## cubic CoRuTaZn (space group #216)
DFT-PBEsol results
ΘD (elastic): 396.2 K

## monoclinic AlGaIn3P5 (space group #8)
PET-OMat-S (machine-learned potential) results
ΘD (elastic): 343.3 K

## orthorhombic CdHg2SeTe2 (space group #36)
DFT-PBEsol results
ΘD (elastic): 144.4 K

## SrCa2Te3 (space group P-3m1)
DFT-PBEsol results
ΘD (elastic): 234.2 K

## MgZr2Ti (space group P4/mmm)
DFT-PBEsol results
ΘD (elastic): 327.4 K

## tetragonal LuMgNO (space group #123)
DFT (LDA) results
ΘD (elastic): 595.2 K

## monoclinic Ag5Sn (space group #5)
DFT-PBEsol results
ΘD (elastic): 212.0 K

## trigonal As2CuNi (space group #164)
DFT-PBEsol results
ΘD (elastic): 311.5 K